DFT results

## orthorhombic BAl2P2As(100) surface (Imm2), 3.7 Å film
r2SCAN results
calculated energy band gap: 2.2 eV

## wurtzite cadmium monosulfide(11-20) surface (P6_3mc), 6.3 Å film
PBE results
mean nearest-neighbor separation: 2.506 Å
z_max − z_min of the slab's atomic positions: 4.447 Å
separation of the closest pair of atoms: 2.473 Å

## tetragonal IrRh4Al5 (P4/m), Sn-for-Al substitution (Sn_Al) (next to 8 Rh), 1 in 15
PBEsol results
energy of substitution: 2.1 eV

## monoclinic Cd2ZnHgSe4 (Pc)
HSE06 results
remark: doubtful: it includes the strain energy of another functional's geometry
formation energy referenced to the Pmn21 phases of CdHgSe2 and CdZnSe2: 4.311 meV per atom

## NbVP2 (Imm2), (010) surface, 6.6 Å film
PBE results
mean nearest-neighbor separation: 2.430 Å
z_max − z_min of the slab's atomic positions: 5.516 Å
separation of the closest pair of atoms: 2.354 Å

## 2H-ScCuO2
r2SCAN results
formation enthalpy: -2.6 eV per atom

## trigonal MgZnSSe (P3m1)
r2SCAN+D3(BJ)-ATM results
incompressibility: 64 GPa

## elemental bismuth-I(11-20) surface, 9.2 Å film
PBEsol+D3(BJ) results
remark: doubtful: it includes the strain energy of another functional's geometry
surface energy σ: 0.7 J m-2
experimental value: Bi (phase not stated): mean surface energy 0.55 J/m² (523 K, approximate value)